Calculated properties

Mn3Si (Pm-3m, cubic) | DFT-PBE | formation enthalpy: -0.21 eV per atom [measured: Mn3Si (Fm-3m): formation enthalpy = -137 kJ/mol (298 K)]
full-Heusler AlFe2V, under uniaxial strain of -4.5% in the [001] direction | PET-OMat-S (machine-learned potential) (remark: without LO-TO splitting) | highest optical phonon frequency at Γ: 415 cm^-1
TaScO4 (Pc, monoclinic) | SevenNet-l3i5 (machine-learned potential) | formation enthalpy: -3.15 eV per atom
cubic PbHfO3 (Pm-3m), at 3 GPa | DFT-PBEsol | unit cell dimension a: 4.085 Å | crystal density: 10.56 g/cm³ | average distance from each atom to its closest neighbor: 2.212 Å | average of the 12 shortest interatomic distances from the Pb site: 2.889 Å